When Ca6CuAu2Bi3 [Immm] is calculated with DFT-r2SCAN, the maximum phonon frequency at Γ (simulation cell) is 191.7 cm^-1 and the mixing enthalpy with respect to Fm-3m Ca$_{2}$AuBi and Fm-3m Ca$_{2}$CuBi is -0.069 meV/atom.
When Ti2BiSbAs2 [Cm] is calculated with PET-MAD-S 1.6 (machine-learned potential), the maximum phonon frequency at Γ (simulation cell) is 279.6 cm^-1 and the mixing enthalpy with respect to Fmm2 Ti$_{2}$BiSb$_{3}$ and Fmm2 Ti$_{2}$BiAs$_{3}$ is 16.93 meV/atom.
When rutile-type ZrO2 [P42/mnm] is calculated with DFT-PBEsol, the maximum phonon frequency at Γ (simulation cell) is 767.8 cm^-1.
When ordered Cs$_{0.5}$Rb$_{1.5}$Te$_{0.5}$Se$_{0.5}$ [I2$_{1}$2$_{1}$2$_{1}$] is calculated with DFT (LDA), the maximum phonon frequency at Γ (simulation cell) is 107.5 cm^-1.
We ran PET-MAD-S 1.6 (machine-learned potential) on Pb$_{5}$SrSi$_{2}$Cl$_{4}$ [C2/m] and found that its maximum phonon frequency at Γ (simulation cell) is 314.1 cm^-1.
When rock salt CaTe is calculated with DFT-PBEsol, the maximum phonon frequency at Γ (simulation cell) is 172.3 cm^-1.
When Sr$_{2}$AsI [R-3m] is calculated with DFT-r2SCAN, the maximum phonon frequency at Γ (simulation cell) is 163.7 cm^-1.
When InGaGe2O7 [Imma] is calculated with DFT-HSE06, the maximum phonon frequency at Γ (simulation cell) is 895.2 cm^-1.
When SnPdAg [Amm2] is calculated with PET-OMat-S (machine-learned potential), the maximum phonon frequency at Γ (simulation cell) is 183.2 cm^-1.
When ordered LaGaTe$_{1.5}$Se$_{0.5}$ [Pm] is calculated with DFT-HSE06, the maximum phonon frequency at Γ (simulation cell) is 197.2 cm^-1 and the mixing enthalpy with respect to Pmc21 LaGaSe$_{2}$ and Pmc21 LaGaTe$_{2}$ is 2.329 meV/atom.
When ordered Si$_{0.625}$Ge$_{0.375}$ [Cm] is calculated with DFT (LDA), the maximum phonon frequency at Γ (simulation cell) is 485.0 cm^-1.
When SSe$_{2}$ [P4$_{1}$2$_{1}$2] is calculated with DFT-HSE06, the maximum phonon frequency at Γ (simulation cell) is 267.5 cm^-1.
We ran SevenNet-0 (machine-learned potential) on CdSr$_{2}$Sb$_{2}$ [Cmc2$_{1}$] and found that its maximum phonon frequency at Γ (simulation cell) is 123.5 cm^-1.
We ran DFT-r2SCAN on Li2MnSe4Sn [I-4, no. 82] (+1.5% biaxial strain parallel to (001)) and found that its maximum phonon frequency at Γ (simulation cell) is 341.0 cm^-1, its maximum spin magnetic moment on a single atom is 4.419 μB, its E(ε) − E(0) is 1.054 meV/atom and its half-trace of the in-plane stress tensor (compression negative) is 0.437 GPa.
When Ag2Au2SeS [Pm] is calculated with DFT-HSE06, the maximum phonon frequency at Γ (simulation cell) is 316.9 cm^-1.
When ordered K$_{1.5}$Rb$_{0.5}$SnAs$_{2}$ [Cm] is calculated with DFT-r2SCAN, the maximum phonon frequency at Γ (simulation cell) is 233.4 cm^-1.
We ran PET-MAD-S 1.6 (machine-learned potential) on ZnSc$_{2}$Mg$_{2}$ [I4/mmm] (remark: doubtful: it relaxed to a cell whose proportions differ from the given one's by over 8%) and found that its maximum phonon frequency at Γ (simulation cell) is 265.0 cm^-1.
When ordered InSbTe$_{0.5}$S$_{1.5}$Se [Pm] is calculated with rVV10, the maximum phonon frequency at Γ (simulation cell) is 308.3 cm^-1.
We ran r²SCAN+D3(BJ) on Ba2SrSiO5 [I4/mcm] and found that its maximum phonon frequency at Γ (simulation cell) is 909.5 cm^-1.
We ran r²SCAN+D3(BJ) on ThK$_{2}$I$_{5}$Br [Cm] and found that its maximum phonon frequency at Γ (simulation cell) is 171.9 cm^-1.
When AlCo [P2$_{1}$3] is calculated with EAM (force field), the maximum phonon frequency at Γ (simulation cell) is 331.5 cm^-1.
When In2GaAlAsP3 [Cm] is calculated with DFT-r2SCAN, the maximum phonon frequency at Γ (simulation cell) is 407.1 cm^-1 and the mixing enthalpy with respect to Cm In$_{2}$GaAlAs$_{4}$ and Cm In$_{2}$GaAlP$_{4}$ is 1.026 meV/atom.
When ordered Zn$_{0.25}$Cd$_{0.5}$Hg$_{0.25}$S$_{0.75}$Se$_{0.25}$ [Pm] is calculated with DFT-HSE06, the maximum phonon frequency at Γ (simulation cell) is 293.4 cm^-1 and the mixing enthalpy with respect to Pm Cd$_{3}$HgS$_{3}$Se and Pm Zn$_{3}$HgS$_{3}$Se is 9.651 meV/atom.
When Cu$_{2}$RbFrTe$_{2}$ [C2/m] is calculated with DFT-HSE06, the maximum phonon frequency at Γ (simulation cell) is 160.6 cm^-1.